First-principles data

ScBiO4 (scandium bismuth oxide) (P2/c, no. 13) by HSE06 hybrid DFT → average electron effective mass 0.41 m0
RbGaBr2Cl (P-1, no. 2) by DFT (PBEsol) → average electron effective mass 0.80 m0
AgZnGaS3 (silver zinc gallium sulfide) (Cm, no. 8) by r2SCAN meta-GGA → average electron effective mass 0.19 m0
InCdBiBr4Cl2 (C2) by EV93 → average electron effective mass 1.12 m0
Cs2AgRhH6 (P-3m1) by LAK (remark: doubtful) → average electron effective mass 0.84 m0
SrMgO2 (strontium magnesium oxide) (P3121, no. 152) by r2SCAN meta-GGA → average electron effective mass 0.41 m0
MgV2I6 (magnesium vanadium iodide) (C2/m, no. 12) by rVV10 → average electron effective mass 1.25 m0
Ba2AuAlO4 (P4/mmm) by LAK (remark: doubtful) → average electron effective mass 0.99 m0
ordered In0.2Al0.8N (I-4m2, no. 119) by EV93 → average electron effective mass 0.30 m0
SrPdBr6 (strontium palladium bromide) (R-3, no. 148) by r2SCAN meta-GGA → average electron effective mass 1.87 m0
intermetallic NbRuBi (F-43m, no. 216) by r2SCAN meta-GGA → average electron effective mass 0.32 m0
CdPbTeO6 (P312, no. 149) by DFT (PBEsol) → average electron effective mass 0.18 m0
In3Al2P2As3 (Imm2) by DFT (PBEsol) → average electron effective mass 0.06 m0
ordered ZnW0.5Mo0.5N2 (P-6m2, no. 187) by DFT (PBEsol) (remark: doubtful: the gap is so narrow that the bands may be inverted) → average electron effective mass 0.47 m0
Pb2AlNbO6 (P4/mmm) by r2SCAN+rVV10 (remark: doubtful) → average electron effective mass 0.44 m0
ordered Cs0.5K0.5Br0.5I0.5 (R3m, no. 160) by SCAN+rVV10 → average electron effective mass 0.37 m0
MgAg2GeS4 (P-42m, no. 111) by MVS → average electron effective mass 0.33 m0
NaSr2TlCl6 (sodium strontium thallium chloride) (R3, no. 146) by DFT (PBEsol) → average electron effective mass 1.00 m0
BaTiF6 (barium fluorotitanate) (Cmme, no. 67) by DFT-LDA (remark: doubtful) → average electron effective mass 4.49 m0
RbAu3Te2 (P-3m1) by DFT-LDA (remark: doubtful: it relaxed to a cell whose proportions differ from the given one's by over 8%) → average electron effective mass 0.73 m0
Ga2S5 (I4/m) by PBEsol+D3(BJ) → average electron effective mass 0.30 m0
HfSnGe2O8 (Cm, no. 8) by DFT (PBEsol) → average electron effective mass 0.35 m0
Mg5NiO6 (magnesium nickel oxide) (C2/m, no. 12) by DFT (PBEsol) (remark: doubtful) → average electron effective mass 4.34 m0
CsGaSe2 (cesium gallium selenide) (C2/c, no. 15) by optB88-vdW → average electron effective mass 0.27 m0
ordered Mg0.2Hg0.4Cd0.4S (Imm2, no. 44) by r2SCAN meta-GGA → average electron effective mass 0.14 m0
MgCdHg2Te4 (P3m1) by r2SCAN-L (remark: doubtful: the gap is so narrow that the bands may be inverted) → average electron effective mass 0.04 m0
LiMgP (R-3m) by TASK → average electron effective mass 0.31 m0
Cd3PbSn2Se4Te2 (C2) by HSE06 hybrid DFT → average electron effective mass 0.21 m0
ordered Mg0.25Zn0.5Cd0.25Te (Pm, no. 6) by DFT (PBEsol) → average electron effective mass 0.09 m0
Mg2In2Se3Te2 (P-3m1, no. 164) by PBEsol+D3 (remark: doubtful) → average electron effective mass 0.10 m0
HfZr2S3Se3 (P3m1) by r2SCAN+D3(BJ) → average electron effective mass 0.61 m0
NaBeBi (P63/mmc) by DFT-LDA → average electron effective mass 0.38 m0